Formula & Space group & Functional & Contraction due to the RPA correction [%] \\
\hline
Ag₂GePbS₄ & Ama2, No. 40 & derived from r2SCAN and from the RPA on the volume (on r2SCAN's orbitals) & 2.9 \\
Föppl-structure Li₂O₂ & - & derived from r2SCAN and from the RPA on the volume (on r2SCAN's orbitals) & -0.9 \\